Calculated properties

PuPd [Pnma], (001) surface, ending in PuPd over PuPd | r²SCAN | local magnetic moment of the topmost Pu atoms 5.14 μ_B